{"compound": "ScBr2Cl", "space_group": "P1", "method": "HSE06+D3(BJ)", "formation energy [eV per atom]": -2.25}
{"compound": "LaHfAs2", "space_group": "R-3m", "method": "optB88-vdW", "formation energy [eV per atom]": -1.31}
{"compound": "Mo2AsP", "space_group": "Imm2", "method": "DFT (r2SCAN)", "formation energy [eV per atom]": -0.45}
{"compound": "Ga6P3AsSb2", "space_group": "P3m1", "method": "GAM", "formation energy [eV per atom]": -0.21}
{"compound": "CaMg2Cu4", "space_group": "I4/mmm", "method": "PET-OMAD-S (machine-learned potential)", "formation energy [eV per atom]": -0.05}
{"compound": "InAl5N6", "space_group": "P3m1", "method": "PET-OMat-S (machine-learned potential)", "formation energy [eV per atom]": -1.15}
{"compound": "LaNbAl4", "space_group": "F-43m", "method": "hybrid DFT (HSE06)", "formation energy [eV per atom]": -0.31}
{"compound": "NbMo4Si", "space_group": "Amm2", "method": "PET-OMat-S (machine-learned potential)", "formation energy [eV per atom]": -0.09}
{"compound": "InSc3N2As2", "space_group": "P3m1", "method": "DFT (r2SCAN)", "formation energy [eV per atom]": -0.89}
{"compound": "Ga2PSb", "space_group": "Cm", "method": "PET-MAD-S 1.6 (machine-learned potential)", "formation energy [eV per atom]": -0.31}
{"compound": "Sc5YO9", "space_group": "P31m", "method": "hybrid DFT (HSE06)", "formation energy [eV per atom]": -3.61}
{"compound": "InAl2BAs4", "space_group": "Amm2", "method": "BEEF-vdW", "formation energy [eV per atom]": -0.08}
{"compound": "YNiP", "space_group": "P63/mmc", "method": "DFT (r2SCAN)", "formation energy [eV per atom]": -1.34}
{"compound": "Ba2Al4Si3As", "space_group": "P-4m2", "method": "DFT (r2SCAN)", "formation energy [eV per atom]": -0.34}
{"compound": "AlIn2As3", "space_group": "P6_322", "method": "PBEsol+D3(BJ)", "formation energy [eV per atom]": -0.04}
{"compound": "MgZnS2", "space_group": "Pmc2_1", "method": "MS0", "remark": "doubtful: it includes the strain energy of another functional's geometry", "formation energy [eV per atom]": -1.21}